| Compound | Symmetry | System | Method | Remark | Result |
|---|---|---|---|---|---|
| amorphous In-Ga-Zn oxide (In:Ga:Zn = 3:2:1) | - | O atom (neighbours Ga at 1.92 Å (which has 4 O), In at 2.27 Å (6 O), Zn at 2.28 Å (5 O), In at 2.33 Å (6 O), In at 2.51 Å (6 O)), defect-free, quenched sample 5, 1 eV broadening, energy scale calibrated to ZnO's measured peak | r²SCAN with half a core hole | not checked against measurements; a learned potential made the glass | O K-edge absorption cross section at the 1st of 4 peaks 1.19 Mb; absolute height of the 2nd of 4 peaks in the oxygen K-edge absorption spectrum 0.84 Mb; O K-edge XANES peak cross-section (peak 3 of 4) 1.07 Mb; O K-edge XAS peak cross-section (peak 4 of 4) 0.68 Mb |
| Al2AsSb | P-4m2, tetragonal | lithium substitutional on aluminum, alloy with an ordered atomic arrangement | r²SCAN+rVV10 with HSE06 band edges | spin-orbit coupling matters here, and is left out | double acceptor level (-1/-2) above E_v 0.83 eV; double acceptor level (-1/-2) below E_c 0.50 eV |
| reaction Co(tmeda)Cl2(g) → Co(s) + CH3N(CH3)CHCHN(CH3)CH3(g) + Cl2(g) + H2(g) | - | tmeda: tetramethylethylenediamine | ωB97M(2) with measured sublimation enthalpies | the same calculation in ωB97M-V missed its lab check | ΔH(298 K) of reaction 4.61 eV |
| GaN(0001), with OH on three in four of the top Ga atoms and H2O on the rest | - | reaction O-H* + SiH3(NiPr2) → O-SiH3* + HNiPr2 (first ligand exchange), 1.05 nm² cell | RPBE//r²SCAN+rVV10 | r2SCAN+rVV10 missed its lab check on barriers; other bonds change too; the polar slab has an unscreened field | kinetic barrier, largest minimum-to-TS energy rise 0.97 eV; transition-state energy relative to the separated reactants 1.34 eV; reverse barrier height with respect to the products in their adsorbed state 1.22 eV; overall kinetic barrier for reaction and desorption (largest cumulative climb between any state and a later one) 1.34 eV |
| (2×1)-reconstructed Ge(100) surface with one Ge–OH and one Ge–H per dimer, all Ge–OH on the same side of the row | - | C atom (in C4H10AlO; bonded to 3 H and Al) of the adsorbed product of the step O-H* + AlMe2(OiPr) → O-AlMe(OiPr)* + CH4, θ = 0.78 nm⁻² | PBEsol ΔSCF on r²SCAN+rVV10 geometries | its lab check passed, but had no case like this; the product may have lower forms | C 1s binding energy (referenced to the vacuum level of the adsorbate-free surface, calibrated to one measured line) 288.20 eV |
| MgO2Zn | Pmc21, orthorhombic | fluorine at an interstitial site, alloy with an ordered atomic arrangement | r²SCAN with HSE06 band edges + a polaron self-interaction correction | a lower state may be missing; a charge may not be stable | zero-phonon line energy E_ZPL for capture of an electron by the defect with charge 0 2.17 eV; d_FC (electron capture, initial charge state 0) 1.47 eV; mean phonon energy of the q → q − 1 electron-capture transition with q = 0 47 meV; classical ΔE_b for nonradiative electron capture at charge 0 0.08 eV |
| initially bare Si(111), with adatoms and rest atoms (2×2), after adsorbing 1.3 F per nm² | - | reaction HF(g) → F(surface) + 1/2 H2(g), 1.53 nm² cell | r²SCAN+rVV10 | this method missed its lab check on metals | mean differential reaction energy over the range from zero to this coverage -1.99 eV |
| dissociation of adsorbed SiCl4 into adsorbed SiCl3 and adsorbed Cl on Ni-terminated δ-Ni2Si(100), axes ordered b < a < c, at a CO precoverage of 5.7 nm⁻² | - | 1.05 nm² surface supercell | harmonic transition-state theory on optB88-vdW//rev-vdW-DF2 | the same calculation in rev-vdW-DF2 missed its lab check on clean surfaces' barriers; the layer rearranges into a higher form than its reference, and a lower one may exist; any barrier to entering the layer is left out; may be too fast, as any rise to the separated fragments isn't counted | log10 γ (reaction probability per gas-phase collision with the surface, no blocking by the layer, 300 °C) -4.2 |
| rocksalt AlN co-doped with 2.08% Ti on the cation sublattice and 2.08% C on the anion sublattice | - | cell and ions relaxed to zero stress, single Al47TiCN47 SQS cell | r²SCAN+rVV10 | - | cell volume per cation 16.54 Å³ |
| amorphous In-Zn mixed oxide with a molar In-to-Zn ratio of 2:1 | - | H atom (of a hydroxyl; nearest O at 0.972 and 2.11 Å; its O has Zn at 1.90 Å (which has 4 O), Zn at 2.18 Å (5 O), Zn at 2.30 Å (5 O)) at interstitial H (charge -1; as a hydroxyl; nearest metals Zn at 2.4 Å, Zn at 2.7 Å, Zn at 2.7 Å, In at 2.8 Å and In at 2.9 Å) | HSE06 on r²SCAN geometries | such values missed their lab check, which had only other elements; a learned potential made the glass; it may ionize in a larger cell; metals trap two of the electrons, and in HSE06 such forms are almost never as stable as charge +1; includes a lasting rearrangement of the glass | electric quadrupole coupling constant C_Q of the ²H nucleus 0.278 MHz; EFG asymmetry parameter η 0.03 |
| β-Ga2O3 | C2/m | C on O's site next to Zn on Ga's site, charge 0, at a 3-fold site of O and a 4-fold site of Ga, C1 symmetry | RPBE at r²SCAN's lattice | - | C-O bond distance at the defect site 1.476 Å |
| α-cristobalite SiO2(101) slab with 4.9 single Si–OH groups per square nanometer of surface | - | reaction O-AlMe(OiPr)* + NH2 → O-AlMe(OCMe2)* + NH3 (hydrogen abstraction by a radical; following O-H* + AlMe2(OiPr) → O-AlMe(OiPr)* + CH4; the grafted Al is bonded to one O and one OH of the surface), 1.63 nm² surface cell | transition-state theory on HSE06-D3(BJ)//r²SCAN+rVV10 | not checked against measurements; depends by tenths of an eV on whether the radical is hydrogen-bonded; depends on whether the radical takes a hydrogen bond; the saddle may be that of another motion | log10 of the rate constant (s⁻¹) for reaction from the adsorbed state at 100 °C 11.0; log10 of the rate constant (s⁻¹) for reaction from the adsorbed state at 200 °C 11.5; log10 of the rate constant (s⁻¹) for reaction from the adsorbed state at 300 °C 11.8; log10 of the rate constant (s⁻¹) for reaction from the adsorbed state at 400 °C 12.0 |